At the hybrid DFT (HSE06) level, O-site N near the a-Al2O3/a-InGaZn4O7 interface (distance to interface 1 = 2.2 Å, in a-InGaZn4O7, Zn coordination number 4) (remark: one site in one model; the glass itself may hold the carrier; this method missed its lab check) shows a 0/-1 CTL referenced to the VBM of amorphous InGaZn4O7 of 1.76 eV, an E_C − E_t (0/-1, a-InGaZn4O7) of 0.72 eV, a 0/-1 CTL referenced to the VBM of amorphous Al2O3 of 1.55 eV and an E_C − E_t (0/-1, a-Al2O3) of 3.89 eV.
At the DFT (r2SCAN) level, interstitial N near the interface of amorphous HfO2 on amorphous InGaZn4O7 (0.6 Å into the amorphous HfO2 from interface 2, bonded to 3 O at charge +5, bonded to 1 Hf + 1 In + 1 O + 1 Zn at charge -1) (remark: one site in one model; includes a wider rearrangement of the stack; not converged with the cell's size; its depth differs with its charge; the same calculation in HSE06 missed its lab check) shows a +5/+4 CTL referenced to the VBM of amorphous InGaZn4O7 of 0.39 eV, a +4/+3 CTL referenced to the VBM of amorphous InGaZn4O7 of 0.52 eV and a +3/+2 CTL referenced to the VBM of amorphous InGaZn4O7 of 1.03 eV.